Relaxed structures from a DFT study of interstitial H near the interface of HfO2 on Si(001)

They can include metastable forms and reference structures, such as a clean host or a free molecule. Learned potentials proposed many of the starting structures, and made any amorphous part.

A periodic cell (H5Hf39O90Si104, charge -1), relaxed in r2SCAN:
238
Lattice="10.8885 0 0 0 10.8885 0 -0.3885 -0.5417 31.6355" pbc="T T T"
O 1.423 9.353 0.114
O 1.177 4.122 0.248
Si 7.616 8.335 0.36
Si 0.193 10.417 0.399
Si 5.323 10.669 0.409
Si 2.393 3.052 0.543
Si 7.383 3.214 0.693
Si 5.786 5.002 0.714
Si 10.863 5.165 0.658
Si 2.422 8.19 0.694
Si 9.368 9.359 1.627
Si 1.219 1.289 1.682
H 9.122 1.115 1.766
Si 6.46 1.362 1.761
Si 9.276 3.996 1.904
Si 3.949 4.109 1.928
Si 6.664 6.8 1.909
Si 3.94 9.469 1.905
Si 1.144 6.723 1.968
Si 8.268 0.216 2.768
Si 10.733 2.611 3.144
Si 2.552 0.004 3.169
Si 10.619 8.101 3.198
Si 5.187 2.644 3.262
Si 2.597 5.454 3.283
Si 8.044 5.461 3.273
Si 5.335 8.171 3.281
Si 6.787 9.632 4.435
Si 9.377 1.31 4.545
Si 1.195 4.019 4.523
Si 1.147 9.503 4.503
Si 3.876 1.293 4.632
Si 6.621 4.043 4.55
Si 3.936 6.821 4.615
Si 9.362 6.784 4.662
Si 5.321 -0.076 5.881
Si 10.695 -0.054 5.916
Si 2.524 2.685 5.943
Si 7.999 2.671 5.894
Si 5.274 5.407 5.939
Si 10.752 5.386 5.926
Si 2.52 8.163 5.912
Si 7.96 8.19 5.904
Si 1.162 1.317 7.278
Si 6.629 1.315 7.273
Si 3.903 4.045 7.302
Si 9.36 4.037 7.259
Si 1.2 6.767 7.297
Si 6.644 6.794 7.267
Si 3.916 9.506 7.253
Si 9.344 9.482 7.299
Si 2.554 -0.031 8.61
Si 5.277 2.677 8.648
Si 10.707 2.687 8.637
Si 8.011 5.423 8.602
Si 5.253 8.127 8.621
Si 7.989 -0.035 8.658
Si 2.556 5.411 8.675
Si 10.709 8.123 8.654
Si 3.885 1.316 10.001
Si 9.358 1.339 10.006
Si 1.176 4.035 10.023
Si 6.658 4.076 9.966
Si 9.353 6.747 10.015
Si 3.935 6.772 10.024
Si 1.212 9.496 9.979
Si 6.598 9.482 10.005
Si -0.132 -0.015 11.331
Si 8.016 2.743 11.337
Si 5.227 -0.043 11.37
Si 2.541 2.671 11.387
Si 5.305 5.393 11.369
Si 10.72 5.402 11.397
Si 2.563 8.146 11.357
Si 7.943 8.084 11.351
Si 6.581 1.42 12.621
Si 9.351 9.489 12.581
Si 3.935 4.029 12.719
Si 1.241 6.766 12.719
Si 1.192 1.318 12.788
Si 9.364 4.053 12.788
Si 6.623 6.724 12.8
Si 3.882 9.48 12.783
Si 7.987 0.04 13.807
Si 10.688 8.144 13.954
Si 5.27 2.691 14.128
Si 2.646 5.41 14.092
Si 5.22 8.08 14.139
Si 2.543 -0.035 14.189
Si -0.126 2.722 14.166
Si 7.996 5.366 14.201
Si 6.683 9.59 15.152
Si 9.241 1.316 15.302
Si 9.469 6.762 15.41
Si 1.119 9.416 15.428
Si 1.312 4.089 15.516
Si 3.963 1.3 15.564
Si 6.594 4.02 15.604
Si 3.922 6.72 15.639
Si 8.115 8.34 16.434
Si 10.327 10.599 16.56
Si 5.555 -0.018 16.75
Si 0.338 5.863 16.719
Si 1.983 7.617 16.66
Si 7.683 2.291 16.785
Si 2.913 2.96 16.891
Si 5.144 5.201 17.106
O 9.179 9.483 17.204
O 6.638 1.105 17.331
O 6.982 7.646 17.332
O 4.032 4.014 17.576
O 10.586 0.425 18.024
H 8.38 2.837 17.976
O 5.006 9.89 17.966
H 2.163 8.048 18.065
O -0.016 5.418 18.233
O 2.346 2.323 18.287
O 5.733 5.756 18.535
Hf 5.974 8.002 19.033
Hf 9.223 10.235 19.312
O 7.714 8.985 19.406
Hf 0.992 1.402 19.463
O 1.673 10.3 19.544
O 3.909 7.896 19.58
Hf 3.679 10.007 19.708
O 10.571 2.843 19.784
O 8.081 0.905 19.886
O 4.328 1.07 19.928
O 8.577 6.153 19.85
O 5.973 3.019 20.039
Hf 10.114 4.863 19.976
Hf 3.936 3.178 20.204
O 10.111 8.75 20.312
Hf 6.83 4.962 20.449
O 2.479 4.568 20.482
O 5.491 9.738 20.625
O 8.504 3.78 20.663
O 6.516 7.131 20.745
O 10.484 0.383 20.785
Hf 6.244 0.909 20.779
O 2.082 1.978 21.068
O 4.814 5.069 21.053
Hf 3.34 6.628 21.143
Hf 8.379 7.858 21.179
Hf 9.21 2.013 21.389
O 0.349 5.288 21.548
Hf 0.86 9.59 21.482
O 1.523 7.656 21.577
O 2.954 10.077 21.637
O 7.636 9.901 21.884
O 7.314 1.945 22.194
O 4.039 2.895 22.238
Hf 1.667 3.822 22.289
O 4.426 7.679 22.333
O 9.144 6.363 22.421
O 6.904 4.952 22.497
O 5.241 0.483 22.644
O -0.223 2.838 22.56
Hf 3.197 0.877 22.749
Hf 5.704 9.129 22.761
O 3.035 5.447 22.936
O 10.198 8.752 22.864
Hf 0.168 6.778 23.007
Hf 5.017 4.544 23.226
O 7.42 7.972 23.246
O 1.083 -0.219 23.255
O 9.23 0.782 23.406
O 2.043 2.278 23.686
Hf 8.627 9.768 23.725
Hf 7.848 6.015 24.027
Hf 0.213 1.498 24.098
Hf 6.796 1.501 24.114
O 0.868 5.054 24.068
O 1.649 7.745 24.34
O 5.97 3.251 24.395
O 6.686 10.369 24.419
O 3.31 -0.227 24.496
O 5.742 6.004 24.516
O 9.944 6.666 24.844
O 4.976 8.613 24.754
Hf 2.622 6.009 24.962
O 3.675 4.261 25.1
O 8.555 4.43 25.234
Hf 1.662 9.59 25.274
O 0.264 2.879 25.55
O 5.149 1.345 25.622
O 8.856 9.63 25.714
O 0.732 0.419 25.795
O 8.003 1.527 25.78
Hf 10.531 4.823 25.786
O 7.666 7.063 25.838
Hf 4.775 10.288 25.916
Hf 5.69 7.274 26.097
Hf 4.402 3.015 26.419
O 3.677 6.861 26.479
O 1.428 5.69 26.564
Hf 9.423 7.786 26.581
O 0.35 8.731 26.706
O 3.048 9.514 26.787
Hf 7.824 3.291 26.886
O 5.968 4.184 26.909
O 6.223 9.202 27.057
Hf 8.019 -0.138 27.338
Hf 0.499 1.841 27.372
O 2.535 2.699 27.353
O 9.804 3.406 27.374
O 9.908 6.012 27.524
O 9.828 0.519 27.871
O 4.507 0.316 27.962
O 7.109 1.691 28.045
Hf 2.402 6.7 28.143
O 6.134 6.73 28.098
O 8.919 8.916 28.219
O 1.447 0.237 28.547
O 3.716 5.269 28.631
Hf -0.06 9.736 28.698
O 4.764 2.945 28.788
O 7.847 4.326 28.762
Hf 3.12 9.946 28.842
Hf 5.884 4.898 28.905
Hf 10.143 4.652 29.04
O 1.627 8.479 28.989
O 0.565 2.993 29.096
O 6.93 -0.467 29.204
Hf 2.542 3.625 29.172
O 1.25 5.389 29.196
O 4.301 8.348 29.164
Hf 6.301 8.465 29.194
Hf 5.651 1.159 29.31
O 7.424 7.3 30.457
O 10.245 10.226 30.519
O 4.371 -0.128 30.595
O 2.792 2.418 30.748
H 7.212 2.376 30.834
O 5.296 4.921 30.795
O 9.791 5.136 30.918
H 2.704 6.952 31.191
O 6.057 8.982 31.531

A periodic cell (H5Hf39O90Si104, charge -1), relaxed in r2SCAN:
238
Lattice="10.8885 0 0 0 10.8885 0 -0.3885 -0.5417 31.6355" pbc="T T T"
O 1.27 4.151 0.267
O 1.267 9.079 0.272
Si 7.697 8.414 0.37
Si 2.506 3.093 0.537
Si 5.43 10.732 0.502
Si 5.911 4.973 0.732
Si 0.037 5.157 0.657
Si 2.48 8.083 0.729
Si 7.501 3.151 0.762
H 10.157 10.543 1.155
Si 1.377 1.281 1.591
Si 9.316 9.48 1.769
Si 6.595 1.33 1.917
Si 9.369 3.983 1.933
Si 4.056 4.121 1.931
Si 6.782 6.799 1.889
Si 3.986 9.459 1.88
Si 1.192 6.677 2.021
Si 10.796 2.519 3.098
Si 2.623 0.008 3.155
Si 5.331 8.085 3.236
Si 10.693 8.147 3.193
Si 7.999 10.815 3.204
Si 5.258 2.659 3.308
Si 2.628 5.377 3.313
Si 8.118 5.452 3.291
Si 9.405 1.272 4.542
Si 1.217 3.943 4.534
Si 1.214 9.523 4.508
Si 3.92 1.292 4.639
Si 6.681 4.058 4.583
Si 3.953 6.772 4.632
Si 6.662 9.472 4.59
Si 9.439 6.798 4.65
Si 10.743 -0.062 5.929
Si 8.055 2.668 5.905
Si 10.8 5.37 5.92
Si 2.559 8.154 5.915
Si 5.31 -0.062 5.956
Si 2.558 2.654 5.968
Si 5.312 5.395 5.967
Si 8.027 8.134 5.963
Si 1.195 1.301 7.307
Si 6.683 1.312 7.294
Si 3.935 4.028 7.316
Si 9.405 4.035 7.271
Si 1.24 6.751 7.299
Si 6.669 6.771 7.309
Si 3.929 9.48 7.296
Si 9.39 9.481 7.321
Si 2.572 -0.05 8.642
Si 8.045 5.401 8.625
Si 8.025 -0.048 8.681
Si 5.308 2.663 8.662
Si 10.742 2.682 8.653
Si 2.59 5.399 8.686
Si 5.284 8.116 8.654
Si 10.744 8.101 8.663
Si 3.913 1.302 10.014
Si 9.39 1.334 10.02
Si 1.207 4.028 10.038
Si 6.684 4.061 9.983
Si 9.381 6.735 10.028
Si 3.96 6.757 10.044
Si 1.232 9.476 10
Si 6.628 9.475 10.027
Si -0.11 -0.028 11.345
Si 5.248 -0.055 11.388
Si 2.567 2.658 11.399
Si 8.038 2.728 11.351
Si 5.328 5.377 11.383
Si 10.743 5.39 11.411
Si 2.583 8.129 11.373
Si 7.968 8.069 11.365
Si 6.598 1.411 12.633
Si 9.371 9.479 12.592
Si 3.955 4.017 12.73
Si 1.256 6.756 12.731
Si 1.214 1.305 12.797
Si 9.38 4.041 12.798
Si 6.641 6.711 12.811
Si 3.897 9.467 12.795
Si 8 0.027 13.813
Si 10.703 8.134 13.966
Si 5.286 2.68 14.139
Si 2.658 5.399 14.095
Si 5.232 8.065 14.146
Si 2.556 -0.05 14.201
Si -0.113 2.706 14.169
Si 8.009 5.351 14.21
Si 6.691 9.579 15.153
Si 9.251 1.303 15.303
Si 9.476 6.753 15.414
Si 1.127 9.405 15.445
Si 1.317 4.081 15.51
Si 3.973 1.29 15.568
Si 6.604 4.01 15.616
Si 3.928 6.708 15.641
Si 8.111 8.321 16.438
Si 10.321 10.58 16.568
Si 5.563 -0.028 16.75
Si 0.339 5.849 16.72
Si 1.988 7.599 16.667
Si 7.695 2.28 16.79
Si 2.907 2.948 16.882
Si 5.139 5.189 17.108
O 9.173 9.465 17.2
O 6.651 1.091 17.324
O 6.964 7.616 17.308
O 4.026 4 17.566
O 10.557 0.418 18.025
H 8.394 2.822 17.98
O 5.008 9.876 17.954
H 2.17 8.021 18.073
O -0.029 5.402 18.224
O 2.312 2.314 18.26
O 5.712 5.748 18.536
Hf 5.962 7.986 19.02
Hf 9.188 10.241 19.318
O 7.693 8.971 19.371
Hf 0.966 1.406 19.457
O 1.666 10.307 19.524
O 3.906 7.904 19.571
Hf 3.674 10.016 19.703
O 10.535 2.841 19.764
O 8.54 6.137 19.817
O 8.044 0.916 19.886
O 4.313 1.081 19.895
O 5.955 3.025 20.035
Hf 10.079 4.858 19.968
Hf 3.914 3.186 20.205
O 10.093 8.748 20.286
O 2.461 4.575 20.464
Hf 6.811 4.957 20.463
O 5.486 9.757 20.626
O 8.478 3.778 20.682
O 6.495 7.128 20.743
O 10.46 0.383 20.766
Hf 6.211 0.932 20.779
O 2.063 1.989 21.05
O 4.793 5.075 21.056
Hf 3.332 6.648 21.142
Hf 8.358 7.863 21.165
Hf 9.182 2.006 21.395
O 0.326 5.302 21.521
Hf 0.851 9.591 21.456
O 1.513 7.656 21.554
O 2.947 10.071 21.619
O 7.673 9.87 21.833
O 7.279 1.94 22.218
O 4.023 2.891 22.224
Hf 1.638 3.835 22.267
O 4.407 7.699 22.343
O 9.112 6.358 22.392
O -0.244 2.859 22.531
O 6.869 4.914 22.517
O 5.2 0.477 22.646
Hf 3.152 0.867 22.755
O 10.209 8.753 22.838
Hf 5.699 9.146 22.765
O 3.005 5.459 22.916
Hf 0.141 6.787 22.983
O 1.086 -0.174 23.19
Hf 4.965 4.548 23.229
O 7.407 7.975 23.236
O 9.247 0.786 23.354
O 2.024 2.303 23.669
Hf 8.638 9.786 23.696
O 0.836 5.069 24.043
Hf 7.81 6.024 24.006
Hf 0.197 1.513 24.068
Hf 6.729 1.483 24.129
O 1.623 7.757 24.312
O 6.735 10.366 24.331
O 5.827 3.213 24.447
O 3.26 -0.196 24.523
O 5.696 6.025 24.494
O 9.895 6.677 24.817
O 4.961 8.666 24.778
Hf 2.586 6.026 24.941
O 3.625 4.287 25.074
O 8.516 4.432 25.201
Hf 1.623 9.584 25.284
O 0.238 2.895 25.52
O 0.637 0.4 25.747
O 5.148 1.286 25.715
O 7.98 1.551 25.741
O 8.84 9.631 25.688
Hf 10.492 4.831 25.758
O 7.614 7.043 25.836
Hf 4.625 10.267 26.032
Hf 5.649 7.292 26.09
Hf 4.415 3.039 26.365
O 1.38 5.708 26.53
O 3.65 6.849 26.474
Hf 9.354 7.778 26.562
O 0.312 8.671 26.683
O 2.946 9.477 26.8
Hf 7.799 3.319 26.873
O 5.954 4.254 26.873
O 6.188 9.236 27.058
Hf 7.968 -0.1 27.288
Hf 0.489 1.854 27.336
O 2.514 2.753 27.3
O 9.777 3.428 27.35
O 9.863 6.016 27.503
O 9.769 0.564 27.837
O 7.058 1.732 27.994
O 4.376 0.303 28.076
Hf 2.321 6.726 28.101
O 6.084 6.788 28.119
O 8.868 8.946 28.184
O 1.427 0.262 28.379
Hf -0.088 9.764 28.546
O 4.729 3.001 28.709
O 7.816 4.353 28.746
O 3.673 5.352 28.703
Hf 5.844 4.93 28.873
Hf 10.109 4.655 29.022
O 1.614 8.472 28.975
O 0.543 2.999 29.075
Hf 2.521 3.657 29.124
O 6.922 -0.399 29.175
O 1.193 5.403 29.153
Hf 6.326 8.531 29.195
Hf 3.013 10.007 29.155
Hf 5.598 1.197 29.28
O 4.354 8.524 29.325
O -0.357 10.17 30.44
O 7.495 7.391 30.472
O 2.839 2.466 30.707
O 4.533 0.058 30.757
O 5.414 4.836 30.804
H 7.303 2.245 30.924
O 9.809 5.093 30.934
H 2.782 6.854 31.231
Si 1.02 10.092 31.329
O 6.148 9.056 31.603

A periodic cell (H5Hf39O90Si104, net moment 1 μB), relaxed in r2SCAN:
238
Lattice="10.8885 0 0 0 10.8885 0 -0.3885 -0.5417 31.6355" pbc="T T T"
O 1.373 9.36 0.158
O 1.175 4.129 0.268
Si 7.609 8.418 0.379
Si 0.197 10.481 0.401
Si 5.238 10.687 0.359
Si 2.418 3.087 0.538
Si 7.429 3.309 0.604
Si 5.804 5.068 0.686
Si 10.862 5.176 0.652
Si 2.402 8.203 0.695
Si 6.182 1.606 1.502
Si 1.257 1.32 1.677
Si 9.38 9.425 1.673
Si 9.287 4.007 1.918
Si 3.963 4.172 1.907
Si 6.701 6.83 1.9
Si 3.918 9.487 1.907
Si 1.143 6.732 1.97
H 7.327 0.696 2.339
Si 10.738 2.602 3.137
Si 2.548 0.014 3.184
Si 5.299 8.134 3.245
Si 10.647 8.124 3.205
Si 5.171 2.72 3.258
Si 2.59 5.468 3.276
Si 8.055 5.473 3.282
Si 8.251 10.67 3.296
Si 1.209 4.015 4.526
Si 1.166 9.512 4.529
Si 3.893 1.314 4.612
Si 9.44 1.306 4.601
Si 6.645 4.053 4.559
Si 3.931 6.807 4.637
Si 6.686 9.477 4.583
Si 9.391 6.788 4.658
Si 5.314 -0.028 5.922
Si 2.548 2.69 5.949
Si 8.023 2.68 5.904
Si 10.775 5.39 5.929
Si 2.538 8.167 5.931
Si 10.753 -0.046 5.973
Si 5.29 5.404 5.954
Si 8.008 8.137 5.982
Si 1.213 1.326 7.318
Si 6.662 1.331 7.298
Si 3.92 4.048 7.315
Si 9.389 4.039 7.27
Si 1.219 6.768 7.31
Si 6.651 6.768 7.313
Si 3.934 9.503 7.276
Si 9.373 9.495 7.332
Si 2.591 -0.027 8.643
Si 8.037 5.407 8.629
Si 5.274 8.129 8.647
Si 8.008 -0.032 8.684
Si 5.295 2.684 8.666
Si 10.735 2.693 8.653
Si 2.575 5.414 8.689
Si 10.732 8.12 8.674
Si 3.916 1.32 10.028
Si 9.382 1.346 10.021
Si 1.197 4.041 10.041
Si 6.678 4.073 9.99
Si 9.373 6.747 10.032
Si 3.95 6.774 10.043
Si 1.235 9.497 9.996
Si 6.617 9.484 10.027
Si -0.112 -0.013 11.344
Si 5.249 -0.042 11.394
Si 2.561 2.673 11.403
Si 8.036 2.741 11.357
Si 5.322 5.395 11.384
Si 10.739 5.404 11.415
Si 2.579 8.146 11.375
Si 7.961 8.082 11.367
Si 6.601 1.421 12.639
Si 9.371 9.49 12.591
Si 3.953 4.031 12.733
Si 1.256 6.767 12.735
Si 1.21 1.32 12.801
Si 9.38 4.054 12.803
Si 6.638 6.725 12.815
Si 3.897 9.481 12.799
Si 8.005 0.038 13.818
Si 10.703 8.145 13.966
Si 5.286 2.692 14.141
Si 2.661 5.411 14.104
Si 2.556 -0.035 14.201
Si -0.112 2.721 14.177
Si 8.009 5.365 14.213
Si 5.233 8.079 14.151
Si 6.695 9.591 15.159
Si 9.253 1.316 15.309
Si 9.48 6.764 15.418
Si 1.131 9.417 15.439
Si 1.323 4.09 15.523
Si 3.974 1.302 15.572
Si 6.607 4.02 15.617
Si 3.934 6.722 15.648
Si 8.122 8.338 16.441
Si 10.335 10.597 16.565
Si 0.347 5.864 16.724
Si 1.993 7.615 16.668
Si 5.564 -0.017 16.755
Si 7.695 2.289 16.796
Si 2.92 2.961 16.898
Si 5.152 5.201 17.112
O 9.188 9.481 17.206
O 6.649 1.103 17.335
O 6.984 7.644 17.332
O 4.039 4.015 17.58
O 10.586 0.43 18.025
H 8.396 2.832 17.985
O 5.007 9.889 17.963
H 2.169 8.046 18.072
O -0.012 5.417 18.233
O 2.351 2.325 18.293
O 5.738 5.757 18.538
Hf 5.973 8.004 19.034
Hf 9.221 10.237 19.311
O 7.712 8.988 19.403
Hf 0.988 1.402 19.463
O 1.667 10.299 19.539
O 3.906 7.894 19.575
Hf 3.672 10.004 19.704
O 10.568 2.844 19.783
O 8.573 6.156 19.844
O 8.078 0.906 19.882
O 4.322 1.067 19.925
O 5.968 3.018 20.028
Hf 10.109 4.865 19.973
Hf 3.932 3.176 20.196
O 10.11 8.75 20.305
Hf 6.825 4.962 20.442
O 2.473 4.564 20.478
O 5.486 9.735 20.619
O 8.498 3.781 20.654
O 6.513 7.135 20.747
O 10.479 0.384 20.785
Hf 6.238 0.909 20.77
O 4.809 5.067 21.047
O 2.078 1.975 21.069
Hf 3.331 6.624 21.134
Hf 8.379 7.857 21.174
Hf 9.202 2.016 21.382
O 0.345 5.287 21.544
Hf 0.854 9.587 21.477
O 1.516 7.654 21.574
O 2.947 10.077 21.633
O 7.63 9.902 21.881
O 7.303 1.949 22.183
O 4.038 2.89 22.232
Hf 1.66 3.819 22.282
O 4.416 7.676 22.324
O 9.137 6.356 22.415
O 6.898 4.949 22.491
O 5.238 0.48 22.639
O -0.23 2.837 22.556
Hf 3.194 0.879 22.74
Hf 5.699 9.122 22.745
O 3.028 5.444 22.928
O 10.184 8.747 22.855
Hf 0.159 6.776 23
Hf 5.012 4.538 23.215
O 7.415 7.971 23.242
O 1.066 -0.23 23.257
O 9.213 0.785 23.405
O 2.036 2.272 23.683
Hf 8.618 9.767 23.718
Hf 7.838 6.014 24.016
Hf 0.204 1.496 24.089
Hf 6.786 1.498 24.097
O 0.859 5.051 24.062
O 1.635 7.741 24.339
O 5.974 3.254 24.394
O 6.673 10.366 24.42
O 3.293 -0.236 24.486
O 5.73 6 24.506
O 4.968 8.605 24.741
O 9.934 6.666 24.841
Hf 2.612 6.005 24.948
O 3.663 4.253 25.083
O 8.543 4.429 25.227
Hf 1.646 9.59 25.258
O 0.246 2.876 25.544
O 5.128 1.343 25.588
O 8.848 9.631 25.711
O 0.717 0.416 25.793
O 7.988 1.522 25.778
Hf 10.519 4.821 25.776
O 7.653 7.061 25.83
Hf 4.768 10.284 25.888
Hf 5.676 7.268 26.08
Hf 4.384 3.006 26.394
O 3.669 6.847 26.471
O 1.415 5.684 26.554
Hf 9.406 7.784 26.572
O 0.336 8.732 26.719
O 3.041 9.491 26.765
Hf 7.806 3.291 26.865
O 5.945 4.181 26.895
O 6.218 9.204 27.049
Hf 8.001 -0.132 27.321
O 2.517 2.697 27.339
Hf 0.48 1.836 27.361
O 9.784 3.401 27.37
O 9.896 6.009 27.519
O 4.481 0.326 27.927
O 9.808 0.516 27.872
O 7.072 1.695 28.031
Hf 2.374 6.695 28.123
O 6.144 6.727 28.09
O 8.894 8.915 28.216
O 1.428 0.227 28.537
O 3.693 5.275 28.623
Hf -0.081 9.731 28.688
O 4.74 2.956 28.789
O 7.826 4.328 28.752
Hf 3.101 9.928 28.803
Hf 5.862 4.896 28.876
Hf 10.122 4.647 29.027
O 1.611 8.472 28.999
O 0.547 2.991 29.092
Hf 2.523 3.629 29.148
O 6.901 -0.456 29.204
O 1.229 5.387 29.19
O 4.313 8.349 29.152
Hf 6.306 8.471 29.156
Hf 5.61 1.16 29.281
O 4.285 -0.166 30.54
O 7.448 7.391 30.489
O 10.223 10.241 30.528
O 2.79 2.438 30.741
H 7.314 2.494 30.769
O 5.285 4.986 30.777
O 9.773 5.127 30.921
H 2.684 6.992 31.18
O 6.044 9.049 31.594

A periodic cell (H5Hf39O90Si104, net moment 1 μB), relaxed in r2SCAN:
238
Lattice="10.8885 0 0 0 10.8885 0 -0.3885 -0.5417 31.6355" pbc="T T T"
O 1.715 9.506 -0.001
O 6.699 9.659 0.088
O 1.229 4.162 0.275
Si 0.363 10.399 0.315
Si 7.703 8.325 0.359
Si 2.42 3.062 0.56
Si 0.028 5.223 0.646
Si 5.565 10.787 0.558
Si 5.864 4.979 0.733
Si 2.587 8.268 0.656
Si 7.512 3.222 0.784
Si 9.688 9.062 1.407
Si 1.251 1.296 1.687
Si 4.004 4.114 1.932
Si 1.236 6.807 1.905
Si 6.728 6.807 1.914
Si 4.057 9.546 1.914
Si 6.586 1.454 1.983
Si 9.366 4.07 1.955
H 8.801 10.279 2.293
Si 2.61 0.031 3.181
Si 10.769 2.623 3.161
Si 2.647 5.484 3.242
Si 10.74 8.106 3.239
Si 8.088 5.494 3.318
Si 5.35 8.148 3.269
Si 7.925 0.2 3.379
Si 5.219 2.73 3.353
Si 1.243 4.057 4.521
Si 1.208 9.554 4.537
Si 6.663 4.11 4.621
Si 3.955 6.831 4.64
Si 6.687 9.53 4.618
Si 3.899 1.339 4.661
Si 9.435 1.401 4.66
Si 9.424 6.818 4.679
Si 10.796 5.413 5.946
Si 2.558 8.193 5.941
Si 5.305 -0.017 5.972
Si 10.758 -0.012 5.966
Si 2.554 2.732 5.97
Si 8.037 2.752 5.979
Si 5.304 5.459 5.99
Si 8.046 8.192 5.986
Si 1.202 1.371 7.322
Si 6.669 1.359 7.323
Si 3.934 4.083 7.335
Si 9.404 4.104 7.321
Si 1.234 6.798 7.322
Si 6.67 6.833 7.324
Si 3.926 9.526 7.316
Si 9.397 9.534 7.35
Si 2.574 0.009 8.654
Si 8.018 -0.001 8.701
Si 5.3 2.713 8.685
Si 10.736 2.728 8.679
Si 2.583 5.444 8.706
Si 8.042 5.471 8.655
Si 5.282 8.165 8.673
Si 10.745 8.15 8.688
Si 3.911 1.349 10.036
Si 9.385 1.377 10.039
Si 6.683 4.11 9.998
Si 1.235 9.528 10.014
Si 6.624 9.518 10.047
Si 1.204 4.072 10.059
Si 3.958 6.8 10.058
Si 9.38 6.792 10.059
Si -0.115 0.013 11.36
Si 5.244 -0.013 11.403
Si 2.56 2.7 11.418
Si 8.034 2.772 11.365
Si 5.323 5.418 11.397
Si 10.74 5.431 11.428
Si 7.962 8.116 11.389
Si 2.582 8.172 11.384
Si 6.594 1.452 12.644
Si 9.367 9.521 12.608
Si 3.953 4.056 12.745
Si 1.257 6.793 12.742
Si 1.207 1.344 12.812
Si 9.379 4.079 12.811
Si 6.637 6.748 12.826
Si 3.897 9.505 12.807
Si 7.995 0.068 13.824
Si 10.698 8.166 13.97
Si 2.657 5.433 14.112
Si 2.551 -0.015 14.206
Si -0.119 2.742 14.185
Si 5.279 2.712 14.15
Si 8.004 5.382 14.221
Si 5.226 8.098 14.158
Si 6.688 9.61 15.158
Si 9.242 1.34 15.317
Si 9.476 6.779 15.418
Si 1.128 9.433 15.441
Si 1.319 4.107 15.526
Si 3.968 1.317 15.577
Si 6.602 4.033 15.624
Si 3.927 6.741 15.657
Si 8.108 8.345 16.432
Si 10.323 -0.281 16.553
Si 0.342 5.88 16.722
Si 1.984 7.633 16.673
Si 5.553 -0.008 16.755
Si 7.682 2.3 16.809
Si 2.91 2.971 16.9
Si 5.141 5.209 17.109
O 9.176 9.489 17.196
O 6.636 1.111 17.344
O 6.969 7.648 17.32
O 4.029 4.025 17.588
O 10.572 0.435 18.017
H 8.377 2.844 18.001
O 4.993 9.888 17.956
H 2.148 8.067 18.078
O -0.02 5.423 18.229
O 2.35 2.33 18.299
O 5.733 5.761 18.536
Hf 5.958 7.996 19.024
Hf 9.21 10.225 19.292
Hf 0.973 1.391 19.448
O 7.698 8.979 19.395
O 1.647 10.284 19.521
O 3.887 7.873 19.559
Hf 3.65 9.983 19.684
O 10.553 2.833 19.771
O 8.549 6.147 19.823
O 8.063 0.888 19.866
O 4.299 1.047 19.919
O 5.947 3.003 20.004
Hf 10.084 4.853 19.951
Hf 3.912 3.157 20.168
O 10.096 8.731 20.279
Hf 6.801 4.951 20.42
O 2.449 4.541 20.463
O 8.474 3.767 20.63
O 5.461 9.713 20.603
Hf 6.22 0.887 20.75
O 6.495 7.131 20.745
O 10.464 0.368 20.772
O 4.785 5.048 21.024
O 2.058 1.952 21.057
Hf 3.305 6.597 21.11
Hf 8.366 7.842 21.157
Hf 9.182 2.003 21.359
O 0.319 5.264 21.523
Hf 0.832 9.56 21.451
O 1.489 7.629 21.554
O 2.923 10.058 21.616
O 7.593 9.886 21.873
O 7.285 1.935 22.154
O 4.025 2.864 22.211
Hf 1.632 3.79 22.259
O 4.383 7.651 22.303
O 9.104 6.329 22.392
O -0.254 2.811 22.543
O 6.869 4.936 22.466
O 5.227 0.461 22.62
Hf 3.187 0.864 22.712
Hf 5.67 9.088 22.724
O 10.141 8.715 22.821
O 3.007 5.408 22.909
Hf 0.127 6.745 22.978
Hf 4.993 4.504 23.196
O 7.389 7.954 23.241
O 1.032 -0.289 23.255
O 9.185 0.761 23.385
O 2.011 2.236 23.657
Hf 8.591 9.743 23.698
O 0.827 5.016 24.031
Hf 7.796 5.993 23.995
Hf 0.183 1.457 24.067
Hf 6.772 1.485 24.067
O 1.609 7.696 24.312
O 5.997 3.246 24.363
O 6.629 10.35 24.426
O 3.282 -0.253 24.461
O 5.682 5.98 24.483
O 4.932 8.572 24.718
O 9.893 6.633 24.812
Hf 2.587 5.949 24.915
O 3.639 4.201 25.074
O 8.507 4.399 25.18
Hf 1.63 9.559 25.199
O 0.217 2.835 25.519
O 5.108 1.348 25.581
O 7.969 1.504 25.745
Hf 10.467 4.771 25.739
O 8.817 9.591 25.684
O 0.709 0.381 25.772
O 7.604 7.002 25.841
Hf 4.79 10.272 25.841
Hf 5.623 7.237 26.073
Hf 4.334 2.974 26.428
O 1.371 5.589 26.505
O 3.611 6.79 26.468
Hf 9.369 7.743 26.539
O 0.311 8.689 26.659
O 3.053 9.437 26.714
Hf 7.748 3.286 26.829
O 5.891 4.186 26.883
O 6.188 9.178 27.017
Hf 7.984 -0.125 27.279
Hf 0.448 1.809 27.34
O 2.462 2.671 27.347
O 9.734 3.36 27.332
O 9.874 5.97 27.489
O 9.8 0.466 27.839
O 4.46 0.308 27.932
O 7.099 1.711 28.007
Hf 2.248 6.576 28.069
O 6.003 6.742 28.101
O 8.876 8.861 28.194
O 1.414 0.186 28.502
Hf -0.098 9.682 28.623
O 7.79 4.341 28.716
O 3.621 5.254 28.686
Hf 3.068 9.872 28.672
O 4.7 2.938 28.751
Hf 5.806 4.889 28.878
O 1.626 8.385 28.89
Hf 10.032 4.591 29.009
O 6.95 -0.445 29.128
O 0.477 2.928 29.088
Hf 6.367 8.489 29.143
Hf 2.456 3.574 29.176
O 1.145 5.31 29.174
Hf 5.619 1.151 29.27
O 4.43 8.613 29.399
O 7.382 7.292 30.454
O 10.293 10.169 30.476
O 2.757 2.383 30.745
O 4.718 0.169 30.843
O 5.364 4.836 30.802
O 9.772 5.087 30.911
H 7.316 2.265 30.96
H 2.868 6.964 31.198
